First-principles data

According to r²SCAN+SOC, a F atom occupying a C lattice site (F_{C}) in C1 Hf1 N2 Nb2 in I4mm, tetragonal (1-in-5 replacement) has a mean density of states in a window of roughly ±0.4 eV centred on E_F of 0.336 states/eV per atom.
According to DFT-PBEsol, zirconium(III) nitride in P-62m, hexagonal has a mean density of states in a window of roughly ±0.4 eV centred on E_F of 0.575 states/eV per atom.
At the DFT-r2SCAN level, delta-Pd2Al3 shows a mean density of states in a window of roughly ±0.4 eV centred on E_F of 0.227 states/eV per atom.
According to HSE06+D3(BJ), P substituting for Se in TiNbSe in P4/nmm (1 in 8) has a mean density of states in a window of roughly ±0.4 eV centred on E_F of 0.477 states/eV per atom.
At the r²SCAN+D3(BJ)-ATM level, neutral Se on the Sn site (Se_{Sn}) (site 3 of 3) in S7 Se1 Sn3 Ta1 in P3m1, trigonal (calculated in a cell of 36 atoms) shows a mean density of states in a window of roughly ±0.4 eV centred on E_F of 0.192 states/eV per atom.
At the WC level, Ba1 In3 Zn1 in I4mm, tetragonal shows a mean density of states in a window of roughly ±0.4 eV centred on E_F of 0.369 states/eV per atom.
At the r²SCAN+rVV10 level, a Sn atom occupying a Ru lattice site (Sn_{Ru}) in Cu3 O12 Ru4 in Im-3, cubic (x_Sn = 12.5%) shows a mean density of states in a window of roughly ±0.4 eV centred on E_F of 0.587 states/eV per atom.
At the HSE12 level, Zn substituting for Pt in PtGe2 in Pnnm (1 in 8) shows a mean density of states in a window of roughly ±0.4 eV centred on E_F of 0.221 states/eV per atom.